Calculated properties

Compound & Space group & System & Method & Remark & Result & observed \\
\hline
ZnSnSe$_2$ & Pm & Sn-site Sb, sublattice concentration 1/8 & HSE03 & - & computed HOMO-LUMO gap 0.144 eV; net spin magnetisation per cell 1 μB; maximum atom-resolved spin moment 0.268 μB & - \\
ordered Mg$_{0.5}$Cd$_{0.5}$F$_2$ & Cmmm & F-site O (4-fold site), biaxial ε$_∥$ = +1.5% on (010) ≡ {110}_tet, 25% O & HSE06@PBE & - & computed HOMO-LUMO gap 3.215 eV; net spin magnetisation per cell 1 μB; maximum atom-resolved spin moment 0.521 μB & - \\
Co$_2$NiSi$_6$ & P$\bar{3}$m1 & (10$\bar{1}$0) facet, 9.9 Å thick layer & DFT-PBE & - & specific surface energy 1.8 J m-2 & - \\
hexagonal close-packed aluminum & - & (10$\bar{1}$0) facet, 12.3 Å thick layer & PET-MAD-S 1.6 (machine-learned potential) & - & specific surface energy 1.0 J m-2 & Al (Fm-3m): mean surface energy = 0.98 J/m² (solid-vapor surface) \\
PtNi$_2$ & P$\bar{3}$m1 & Ni-site Al, 25% Al doping & DFT-PBEsol & - & mean density of states in a window of roughly ±0.4 eV centred on E$_F$ 1.137 states/eV per atom; spin polarisation near the Fermi level -38.59 %; net spin magnetisation per cell 1.417 μB; maximum atom-resolved spin moment 0.710 μB & - \\
B1 cadmium(II) oxide & - & (110) facet, 10.1 Å thick layer & LAK & doubtful: it includes the strain energy of another functional's geometry & specific surface energy 1.4 J m-2 & CdO (Fm-3m): mean surface energy = 0.5 J/m² (rough surface enthalpy from heat of dissolution of powder, heat of solution calorimetry) \\
In$_2$GaSe$_3$ & P1 & Ga-site Ge (site 2 of 2), sublattice concentration 1/6 & r2SCAN+D3(BJ) & - & ΔE$_{sub}$ 1.8 eV & - \\
Pt8Ge3Si5 & Cm & neutral Ge-on-Si antisite (next to 1 Ge, 6 Pt and 1 Si), 32-atom cell, from the pure elements & DFT-PBEsol & - & formation energy E$_f$ 0.4 eV & - \\
Cu$_3$Al$_2$ & C2/m & (100) facet, 10.6 Å thick layer & WC & doubtful: it includes the strain energy of another functional's geometry & specific surface energy 1.7 J m-2 & - \\
pyrite-type HAlO$_2$ & - & (001) facet, 11.9 Å thick layer & DFT-PBEsol & - & VBM depth below vacuum 7.0 eV & - \\
Na$_4$FeO$_4$ (sodium ferrate(IV)) & P$\bar{1}$ & Na-site Mg (site 3 of 4), 12.5% Mg doping & DFT-PBEsol & - & net spin magnetisation per cell 9 μB; maximum atom-resolved spin moment 3.733 μB & - \\
Al2B3N5 & C2 & (100) surface, 6.3 Å film & DFT-PBE & - & E$_{vac}$ − E$_{CBM}$ 2.5 eV & - \\
Mg6SbAs3 & Cm & - & DFT-PBE & - & formation energy -0.5 eV per atom & - \\
ordered CsBr$_{0.5}$I$_{0.5}$ & P4/mmm & - & MACE-MPA-0 (machine-learned potential) & - & lowest ω$_{opt}$(Γ) (< 0 if imaginary) 31.27 cm-1 & - \\
HfTaNbC$_3$ & Imm2 & - & DFT (r2SCAN) & - & V/N 12 Å³ per atom & - \\
Li$_4$AuCuSb$_2$ & R3m & - & HSE06+D3(BJ) & - & computed direct band gap 0.627 eV & - \\
NaBiTi$_2$O$_6$ (bismuth sodium titanate) & R3 & neutral Ti vacancy (6-fold site), 30-atom supercell & DFT (LDA) & - & net spin magnetisation per cell 2 μB; maximum atom-resolved spin moment 0.845 μB & - \\
brucite MgH$_2$O$_2$ & - & 2D sheet, thickness of 2 layers & PBE0@PBE & - & computed direct band gap 5.686 eV & - \\
Ge$_7$Si$_5$ & Cm & Si-site P (site 1 of 5), 20% P doping & DFT-PBE & - & unit-cell parameter a 17.00 Å; lattice parameter b 4.011 Å; length of lattice vector c 8.082 Å; average distance from the impurity site to the 4 nearest atoms 2.403 Å; relative change in mean atomic volume -0.327 % & - \\
NbSiC$_2$ & P6$_3$mc & (11$\bar{2}$0) facet, 6.4 Å thick layer & DFT-PBE & - & computed direct band gap 0.612 eV & - \\
VF4 & - & sheet & DFT-PBEsol & - & VBM depth below vacuum 7.2 eV & - \\
Sc$_2$InY$_2$N$_5$ & Immm & - & DFT (LDA) & doubtful: it includes the strain energy of another functional's geometry & formation energy -1.7 eV per atom & - \\
Y$_3$ScB$_8$ & P6/mmm & - & DFT (r2SCAN) & - & formation energy -0.7 eV per atom & - \\
RbC$_8$ (rubidium graphite) & P6/mmm & (10$\bar{1}$0) facet, 12.9 Å thick layer & DFT-PBE & - & specific surface energy 2.3 J m-2 & - \\
CuPt-ordered Ga$_{0.5}$Al$_{0.5}$As & - & (11$\bar{2}$0) facet, 8.1 Å thick layer & DFT-PBE & - & VBM depth below vacuum 5.2 eV & - \\
LiCr3O8 & Pnnm & - & DFT (r2SCAN) & not the ground state & maximum atom-resolved spin moment 2.302 μB & - \\
wurtzite zinc sulphide & P6$_3$mc & (11$\bar{2}$0) facet, 5.7 Å thick layer & DFT (LDA) & - & E$_{vac}$ − E$_{CBM}$ 3.8 eV & ZnS (phase not stated): electron affinity = 3.9 eV (300 K) \\
SnPbSi$_2$Ge$_4$ & I$\bar{4}$ & - & DFT (r2SCAN) & - & density ρ 5.538 g/cm^3; mean NN distance 2.478 Å; unit-cell parameter a 5.885 Å; length of lattice vector c 11.65 Å; Si–neighbour distance averaged over the 4 closest atoms 2.414 Å; Pb–neighbour distance averaged over the 4 closest atoms 2.707 Å & - \\
KNaTe & Pnma & (001) facet, 9.2 Å thick layer & DFT-PBEsol & - & specific surface energy 0.3 J m-2 & - \\
SnMoS$_4$ & P$\bar{6}$m2 & Sn-site In, sublattice concentration 1/4 & PBE+D3(BJ) & - & unit-cell parameter a 3.355 Å; length of lattice vector c 11.95 Å; average distance from the impurity site to the 6 nearest atoms 2.571 Å; relative change in mean atomic volume 0.001 % & - \\
HfSSe & P3m1 & neutral S-on-Se antisite defect, +1% biaxial strain in the (0001) plane, 27-atom supercell & HSE06@PBE & - & computed largest gap near E$_F$ 1.577 eV; computed HOMO-LUMO gap 1.577 eV & - \\
MgGeP2 & Pna21 & (010) surface, 16.3 Å film & hybrid DFT (HSE06) & - & computed direct band gap 2.411 eV & bulk MgGeP2 (sphalerite, F-43m): band gap = 2.0 eV \\